HSE06 gives the (001) surface plane of EuHfS₃ (space group Pnma, #62) (12.9 Å film) an EA of 3.99 eV. PBEsol gives the (010) surface plane of strontium tungstate (space group P2/c, #13) (17.3 Å film) an EA of 3.45 eV. r2SCAN+rVV10 gives the (010) surface of Lu2Si2O7 (space group P21/c) (15.9 Å film) an EA of 2.43 eV. v2-sregTM predicts that the (001) surface plane of CsSe₃Te (space group P2₁/c, #14) (13.1 Å film) has an EA of 3.07 eV. r2SCAN predicts that tellurium on the selenium site (Te(Se)) (site 1 of 7) in a sheet of Ga₆In₂SSe₇ (1 in 14) has an EA of 3.86 eV. HSE06 gives a nanosheet of Br₆GeMn₂ (space group C2/m, #12) (2 layers) an EA of 3.08 eV. PBEsol predicts that the (010) surface plane of AsGa₄InP₄ (space group Cm, #8) (7.9 Å film) has an EA of 4.15 eV. r2SCAN+rVV10 gives the (010) surface plane of O₇Ti₂V₂ (space group P-1, #2) (10.0 Å film) an EA of 5.19 eV. LDA gives the (010) surface of BaAu2GeTe4 (space group I222) (15.9 Å film) an EA of 4.95 eV. WC gives the (010) surface plane of Al₂As₃B (space group Imm2, #44) (22.8 Å film) an EA of 4.05 eV. HISS predicts that the (100) surface plane of Ag₂S₂SnTe (space group Cmc2₁, #36) (18.4 Å film) has an EA of 4.08 eV. HSE06+D3 gives a nanosheet of I₂PdSe₆ (space group P-1, #2) (4 layers) an EA of 4.42 eV. TASK predicts that a sheet of BiSe2 (space group C2/m) (1 layer) has an EA of 3.57 eV. HSEsol gives the (010) surface plane of AgCrSrTe₃ (space group P2₁/m, #11) (8.4 Å film) an EA of 4.51 eV. r2SCAN+SOC gives the (11-20) surface plane of LaPPd (space group P6₃/mmc, #194) (6.3 Å film) an EA of 3.36 eV. PBEsol predicts that the (100) surface of BaSrW2O8 (space group I-4m2) (7.8 Å film) has an EA of 2.65 eV.